Computed values

When cation–anion co-doped tetragonal Hf₀.₅Zr₀.₅O₂ (P42/nmc) with Y on 12.5% of cation sites and F on 6.25% of anion sites (stress-free, one quasi-random Hf14Zr14Y4O60F4 cell) is calculated with r²SCAN (remark: the same calculation in r2SCAN+rVV10 missed its lab check), the energy above the polar orthorhombic phase (Pca2_1) is 37.3 meV per formula unit.
When (Sc, Cl)-codoped Pbcn ZrO₂ with 6.25% of the cations replaced by Sc and 3.12% of the anions by Cl (stress-free, one quasi-random Zr30Sc2O62Cl2 cell) is calculated with r²SCAN (remark: not checked against measurements), the energy above the polar orthorhombic phase (Pca2_1) is 36.8 meV per formula unit.
When tetragonal (P42/nmc) HfO2 with Sc on 9.38% of the cation sites and V on 9.38% of the cation sites (stress-free, one quasi-random Hf26Sc3V3O64 cell) is calculated with HSE06 on r²SCAN+rVV10 geometries (remark: the same calculation in r2SCAN+rVV10 missed its lab check; the tetragonal cell is distorted, and is tetragonal only on average), the energy above the polar orthorhombic phase (Pca2_1) is -14.8 meV per formula unit.
When HfO₂ in the orthorhombic Pbcn structure with 6.25% Al and 3.12% W substitution on the cation sublattice (stress-free, one quasi-random Hf29Al2WO64 cell) is calculated with HSE06 on r²SCAN+rVV10 geometries (remark: not checked against measurements), the energy above the polar orthorhombic phase (Pca2_1) is -34.4 meV per formula unit.
We ran HSE06 on r²SCAN+rVV10 geometries on antipolar orthorhombic (Pbca) HfO₂ co-doped with 3.12 cat.% Y and 3.12 cat.% P (stress-free, one quasi-random Hf30YPO64 cell) (remark: not checked against measurements) and found that its energy above the polar orthorhombic phase (Pca2_1) is 2.5 meV per formula unit.
We ran LDA on tetragonal (P42/nmc) Hf0.5Zr0.5O2 with Y on 12.5% of the cation sites and W on 6.25% of the cation sites (stress-free, one quasi-random Hf13Zr13Y4W2O64 cell) (remark: the same calculation in r2SCAN+rVV10 missed its lab check; the tetragonal cell is distorted, and is tetragonal only on average) and found that its energy above the polar orthorhombic phase (Pca2_1) is -16.8 meV per formula unit.
We ran GGA-PBEsol on Al/F co-doped Hf₀.₅Zr₀.₅O₂ (antipolar o-phase, Pbca, 6.25% Al on cation sites, 3.12% F on anion sites) (stress-free, one quasi-random Hf15Zr15Al2O62F2 cell) (remark: not checked against measurements) and found that its energy above the polar orthorhombic phase (Pca2_1) is 1.1 meV per formula unit.
We ran GGA-PBEsol on antipolar orthorhombic (Pbca) Hf₀.₅Zr₀.₅O₂ co-doped with 6.25 cat.% Al and 6.25 cat.% P (stress-free, one quasi-random Hf14Zr14Al2P2O64 cell) (remark: not checked against measurements) and found that its energy above the polar orthorhombic phase (Pca2_1) is 30.7 meV per formula unit.
When HfO₂:Gd,F (P21/c monoclinic) with 6.25% cation-site Gd and 3.12% anion-site F (stress-free, one quasi-random Hf30Gd2O62F2 cell) is calculated with r²SCAN+rVV10 (remark: not checked against measurements), the energy above the polar orthorhombic phase (Pca2_1) is -32.8 meV per formula unit.
We ran HSE06 on r²SCAN+rVV10 geometries on antipolar orthorhombic (Pbca) HfO₂ co-doped with 6.25 cat.% Si and 6.25 cat.% Ti (stress-free, one quasi-random Hf28Si2Ti2O64 cell) (remark: not checked against measurements; the polar phase is strongly distorted) and found that its energy above the polar orthorhombic phase (Pca2_1) is 45.5 meV per formula unit.
We ran GGA-PBEsol on tetragonal (P42/nmc) ZrO2 with Zn on 3.12% of the cation sites and W on 3.12% of the cation sites (stress-free, one quasi-random Zr30ZnWO64 cell) (remark: the same calculation in r2SCAN+rVV10 missed its lab check) and found that its energy above the polar orthorhombic phase (Pca2_1) is 13.1 meV per formula unit.
When monoclinic (P21/c) HfO2 with Ca on 3.12% of the cation sites and W on 3.12% of the cation sites (stress-free, one quasi-random Hf30CaWO64 cell) is calculated with r²SCAN+rVV10 (remark: not checked against measurements), the energy above the polar orthorhombic phase (Pca2_1) is -38.6 meV per formula unit.
We ran LDA on antipolar orthorhombic (Pbca) HfO2 with Sc on 6.25% of the cation sites and H on 3.12% of the anion sites (stress-free, one quasi-random Hf30Sc2O62H2 cell) (remark: not checked against measurements) and found that its energy above the polar orthorhombic phase (Pca2_1) is -16.7 meV per formula unit.
When tetragonal (P42/nmc) ZrO2 with Sc on 3.12% of the cation sites and H on 1.56% of the anion sites (stress-free, one quasi-random Zr31ScO63H cell) is calculated with r²SCAN+rVV10 (remark: this method missed its lab check), the energy above the polar orthorhombic phase (Pca2_1) is 27.0 meV per formula unit.
When germanium and cerium co-doped tetragonal-phase ZrO₂ (P42/nmc), at 3.12% and 3.12% of cation sites, respectively (stress-free, one quasi-random Zr30GeCeO64 cell) is calculated with r²SCAN (remark: the same calculation in r2SCAN+rVV10 missed its lab check), the energy above the polar orthorhombic phase (Pca2_1) is -5.2 meV per formula unit.
We ran GGA-PBEsol on monoclinic (P21/c) Hf0.5Zr0.5O2 with Ta on 12.5% of the cation sites and N on 6.25% of the anion sites (stress-free, one quasi-random Hf14Zr14Ta4O60N4 cell) (remark: not checked against measurements) and found that its energy above the polar orthorhombic phase (Pca2_1) is -68.6 meV per formula unit.